the surface reaction PtF(ads) → Pt(ads) + F(ads) on Pt(111) was studied in rev-vdW-DF2 (remark: this method puts whole depositions too far uphill), where its reaction energy (each species adsorbed separately) equals 0.92 eV.
The etch step H(g) → H (on its neighbour Ge), with the surface's Ge-Ge parted (the first reaction of H• near the Si-Ge back bond of (*Ge)(*Si)SiH2; once the site has reacted with 1 H2) on Si$_{0.5}$Ge$_{0.5}$(100)-2×1 capped with one H per dimer atom (near the site: one Ge atom starts bonded to Si at 2.39, Ge at 2.43, Ge at 2.44, Ge at 2.45 Å, 1.22 nm² cell) was studied in rev-vdW-DF2//r2SCAN+rVV10 (remark: not checked against measurements; one random arrangement of the alloy), where its reaction energy (from the separated reactants to the product) equals -1.04 eV.
the reaction cyclo[CH(Si)CHCHCHCH]* → (Cp)* + Si* on Si/Ti-terminated Ti5Si3(0001) was studied in rev-vdW-DF2 (remark: not checked against measurements; the program warned about an electronic state), where its reaction energy (each species adsorbed separately) equals -1.20 eV.
Within optB88-vdW//rev-vdW-DF2, scission of surface-bound CHCCCHCO into surface-bound CHCCCH and CO on Ir(100) (remark: not checked against measurements) is found to have a reaction energy (each species adsorbed separately) of -1.22 eV.
Within optB88-vdW//rev-vdW-DF2, the decomposition of surface-bound CH$_2$C(CH$_2$)N to surface-bound CH$_2$CN and CH$_2$ on aluminum-terminated NiAl(100) (remark: not checked against measurements) is found to have a reaction energy (each species adsorbed separately) of 0.51 eV.
The reaction Si-Si + HCl → Si-Cl + H-Si of one molecule with one Si-Si bond in Si-rich a-SiN:H with 13 at.% H (Si$_{52}$N$_{56}$H$_{16}$ model) (at one 2.41 Å bond picked as typical, with the attacked Si bonded to 1 H, 2 N and 1 Si, and the leaving Si to 3 N and 1 Si at angles of 107°, 110° and 111° to the bond) was studied in PBE0-D3(BJ) on r2SCAN+rVV10 geometries (remark: the same calculation in r2SCAN+rVV10 missed its lab check on reaction energies; the glass is a bond-switching model), where its reaction energy (from the free gas and the empty glass, negative if favourable) equals 0.05 eV.
Within r2SCAN+rVV10//rev-vdW-DF2, CF$_3$C(O)O* → CF$_3$CO* + O* on Rh(100) (remark: not checked against measurements) is found to have a reaction energy (each species adsorbed separately) of -0.44 eV.
Within RPBE//rev-vdW-DF2, the reaction Al(N(CH3)2)2(iPr-amd)* → Al(N(CH3)2)(iPr-amd)* + N(CH3)2* on Al/Cu-terminated θ-CuAl2(101) (iPr-amd: N,N'-diisopropylacetamidinate) (remark: this method puts whole depositions too far uphill) is found to have a reaction energy (each species adsorbed separately) of -0.83 eV.
Within optB88-vdW//rev-vdW-DF2, Al(CH$_3$CH(CH$_2$)CH$_3$)(acac)* → Al(acac)* + CH$_3$CH(CH$_2$)CH$_3$* on the Al/Ru-terminated RuAl(110) surface (acac: acetylacetonate) (remark: this method puts whole depositions too far uphill) is found to have a reaction energy (each species adsorbed separately) of 0.26 eV.
The reaction B-N + CH3OH → B-OCH3 + H-N of one molecule with one B-N bond in amorphous SiBCN containing 8 atomic percent hydrogen (modeled as Si$_{28}$B$_{24}$N$_{54}$C$_8$H$_{10}$) (mean over 3 typical bonds) was studied in r2SCAN+rVV10 (remark: this method missed its lab check on reaction energies; the glass is a bond-switching model; this glass's gap and easiest reactions may be those of defects; many such bonds gave no path; at some sites the attacked bond doesn't fully break), where its reaction energy (from the free gas and the empty glass, negative if favourable) equals -0.08 eV.
Within r2SCAN+rVV10, the reaction Sn-O + H2O → Sn-OH + H-O of one molecule with one Sn-O bond in amorphous SnO$_2$ network (at one 2.04 Å bond picked as typical, with the attacked Sn bonded to 7 O, and the leaving O to 3 Sn at angles of 109° and 133° to the bond) (remark: this method missed its lab check on reaction energies; a learned potential made the glass; other bonds change too; the search is unsure in glasses with a metal) is found to have a reaction energy (from the free gas and the empty glass, negative if favourable) of 0.94 eV.
Within RPBE//rev-vdW-DF2, the reaction cyclo[C(CH2)CHCHCHCH]* → cyclo[C(CH)CHCHCHCH]* + H* on Si-terminated HfSi(210) (axes b < c < a) (remark: not checked against measurements) is found to have a reaction energy (each species adsorbed separately) of 0.70 eV.
the decomposition of SiH$_2$Cl$_2$* to SiHCl$_2$* + H* over silicon-terminated tetragonal WSi$_2$(112) with preadsorbed oxygen (12.9 atoms/nm²) (1.24 nm² cell) was studied in r2SCAN+rVV10//rev-vdW-DF2 (remark: not checked against measurements; the surface itself rearranges; may include a further rebuilding of the surface), where its reaction energy (each species adsorbed separately) equals -0.42 eV.
The reaction Si-O + H2 → Si-H + H-O of one molecule with one Si-O bond in bond-switch-generated a-SiO$_2$ of normal density (at one 1.62 Å bond picked for a low transition state, with the attacked Si bonded to 4 O, and the leaving O to 2 Si at an angle of 122° to the bond) was studied in r2SCAN+rVV10 (remark: this method missed its lab check on reaction energies; the glass is a bond-switching model; the attacked bond doesn't fully break), where its reaction energy (from the free gas and the empty glass, negative if favourable) equals 1.01 eV.
the reaction Ti(CH3)(NH3)Cp2* → Ti(CH3)Cp2* + NH3* on N/Ti-terminated TiN(100) was studied in RPBE//rev-vdW-DF2 (remark: this method puts whole depositions too far uphill), where its reaction energy (each species adsorbed separately) equals 0.40 eV.
Within r2SCAN+rVV10//rev-vdW-DF2, the reaction Al(CH3CH(CH2)CH3)2* → Al(CH3CH(CH2)CH3)* + CH3CH(CH2)CH3* on Al-terminated D023-ZrAl3(110) (remark: this method puts whole depositions too far uphill) is found to have a reaction energy (each species adsorbed separately) of -0.03 eV.
Within r2SCAN on r2SCAN+rVV10 geometries, the reaction Ge-S + H2S → Ge-SH + H-S of one molecule with one Ge-S bond in amorphous GeS$_2$ network (lowest found in a search over such bonds) (remark: the same calculation in r2SCAN+rVV10 missed its lab check on reaction energies; a learned potential made the glass; the attacked bond doesn't fully break) is found to have a reaction energy (from the free gas and the empty glass, negative if favourable) of -0.63 eV.
Within r2SCAN+rVV10, the etch step (*Si)2(*SiH)SiH + H(g) → (*Si)(*SiH)SiH2 + *Si• (H• breaking the Si-Si back bond; biaxially strained by +2%) on Si(100)(2×1) with two H atoms per dimer (one on each Si) (1.23 nm² cell) (remark: not checked against measurements) is found to have a reaction energy (from the separated reactants to the product) of -1.04 eV.
Within RPBE//rev-vdW-DF2, AlCl2F(a) → AlCl2(a) + F(a) on the Al-terminated (10-11) face of Ni2Al3 (remark: this method puts whole depositions too far uphill) is found to have a reaction energy (each species adsorbed separately) of 0.22 eV.
The etch step (*Ge)(*GeF)GeF2 + F(g) → (*GeF)GeF3 + *Ge• (F• breaking the Ge-Ge back bond; once the site has reacted with 1 F2) on Ge(110) with one F bonded to every outermost Ge atom (1.36 nm² cell) was studied in r2SCAN+rVV10 (remark: not checked against measurements), where its reaction energy (from the separated reactants to the product) equals -3.50 eV and its reaction energy (from the separated reactants to the product, at the best site found) equals -3.64 eV.
Within optB88-vdW//rev-vdW-DF2, the bond-breaking step that turns adsorbed CoH(PF$_3$) into adsorbed Co(PF$_3$) plus hydrogen adatom on Co/Si-terminated CoSi$_2$(110) (remark: this method puts whole depositions too far uphill) is found to have a reaction energy (each species adsorbed separately) of -0.69 eV.
Within r2SCAN+rVV10//rev-vdW-DF2, the elementary step H$_2$* + I* ⟶ HI* + H* on I-precovered Mo(110) at 6.2 I per nm² (1.12 nm² cell) (remark: not checked against measurements) is found to have a reaction energy (each species adsorbed separately) of 1.14 eV.
Within rev-vdW-DF2, the reaction SiFI* → SiI* + F* on Si-terminated Mo5Si3(110) (remark: not checked against measurements) is found to have a reaction energy (each species adsorbed separately) of 0.32 eV.
CH$_3$N(CH$_3$)CH$_2$CH(O)N(CH$_3$)CH$_3$* → CH$_3$N(CH$_3$)CH$_2$CHN(CH$_3$)CH$_3$* + O* on Co(0001) was studied in optB88-vdW//rev-vdW-DF2 (remark: not checked against measurements), where its reaction energy (each species adsorbed separately) equals -0.23 eV.